First-principles data

crystal; space group; method; result; experiment
Al5Hg; P2/m, No. 10; MACE-MPA-0 (machine-learned potential); lowest optical phonon at the zone centre (negative if imaginary) 40.64 cm⁻¹; -
Br4Si; P21/c, No. 14; HSE06@PBE; calculated band gap 5.34 eV; -
hunchunite (Au2Pb); -; revPBE; calculated band gap 0.00 eV; band gap 0 eV (a metal, no gap)
Hg5S4Te; I-4m2, No. 119; DFT-HSE06; calculated band gap 0.00 eV; -